Computed values

formula, symmetry, functional, E_f [eV per atom], measured
trigonal Cr₄Ge₂O₉Cl₂, P321, r²SCAN+U+rVV10, -2.0, -
monoclinic La₄₇Ni₁₅ZnC (lanthanum nickel zinc carbide), Cm, DFT (r2SCAN), -0.2, -
monoclinic La₃YMg₂Te₂Se₆, P2₁/c, DFT (r2SCAN), -1.9, -
Cu6RuV8ReO32, C2/m, r²SCAN+U+rVV10, -1.7, -
Zn2TeO5, Cmcm, hybrid DFT (HSE06), -1.2, -
rhombohedral Ti₆TaC₇ (titanium tantalum carbide), R3̄, DFT (r2SCAN), -1.0, -
monoclinic La₂Cu₂O₅ (lanthanum copper oxide), Pm, r²SCAN+U, -2.4, -
orthorhombic In₂Sn₂O₇ (indium tin oxide), Pnma, DFT (r2SCAN), -1.8, -
cubic Sc₆Nb₂₁C₂₆ (scandium niobium carbide), Fm3̄m, DFT (LDA), -0.7, -
AlSn3SbI8Cl4, P-3, DFT (r2SCAN), -0.8, -
tetragonal Sc₂Ge₂O₇, I4̄2d, DFT (r2SCAN), -2.8, -
TlAgZn7Be7S16, Cm, r²SCANh, -0.9, -
CuHg2Be2GaTe6, C2, r²SCAN+rVV10, -0.3, -
monoclinic Cu₅Al₅GeO₁₂, P2/m, r²SCAN+U+rVV10, -2.3, -
rhombohedral CsNdS₂ (cesium neodymium sulfide), R3̄m, r²SCAN+rVV10, -2.1, -
orthorhombic Li₂C₂ (lithium carbide), Immm, r²SCAN+rVV10, -0.1, "formation enthalpy = -59.5 kJ/mol (orthorhombic, 298.15 K)"
triclinic Zn₇GeRuMo₁₅O₅₆, P1, DFT (r2SCAN), -1.9, -
triclinic BaMg₁₆Zn₁₅Te₃₂ (barium magnesium zinc telluride), P1, HSEsol, -0.8, -
orthorhombic La₄Cu₂WO₈Se₂, Ccce, DFT (r2SCAN), -2.8, -
tetragonal CaRh₂ZnP (calcium rhodium zinc phosphide), P4/nmm, DFT (r2SCAN), -0.9, -
Th2MoO4(AsO4)2, C2/c, DFT (r2SCAN), -2.5, -
tetragonal intermetallic Mo₆₃Rh₉Al₈, P4/mmm, DFT (r2SCAN), -0.2, -
orthorhombic Ba₃LaY₈O₁₆ (barium lanthanum yttrium oxide), Pmn2₁, DFT (r2SCAN), -3.6, -
monoclinic Ba₄Sr₄Y₄Al₃SiO₁₇N₂F, Cm, DFT (r2SCAN), -3.2, -
trigonal intermetallic HfZr₂Fe₅Co, P3̄m1, DFT (r2SCAN), -0.2, -
MnTi2O4, Fd-3m, DFT (r2SCAN), -2.8, -
monoclinic K₃IrO₅ (potassium iridium oxide), C2/m, DFT (r2SCAN), -1.3, -
Re3B, Cmcm, DFT (r2SCAN), -0.2, -
Ta2WS6, P63/mcm, DFT (PBEsol), -1.0, -
orthorhombic BaSrMg₂Ta₂N₆, Amm2, DFT (r2SCAN), -1.3, -
orthorhombic Na₂SiO₃, Cmc2₁, DFT (r2SCAN), -2.6, formation enthalpy = -1554.9 kJ/mol (298 K)
tetragonal intermetallic BaNbBi, I4/mmm, r²SCAN+rVV10, -0.3, -